When Ba2RhSbO6 (Fm-3m) (element: Sb) is calculated with r2SCAN, harmonic, the lowest zone-center optical phonon frequency from r2SCAN (imaginary modes shown as negative) is -104 cm-1, the ω_max(Γ) (r2SCAN, no LO-TO splitting) is 727 cm-1, the lowest r2SCAN phonon frequency at zone-boundary points q = G/2 (negative if imaginary) is -30 cm-1, the r²SCAN minimum phonon frequency (negative if imaginary, otherwise set to 0) is -104 cm-1 and the r²SCAN maximum phonon frequency ω_max is 734 cm-1.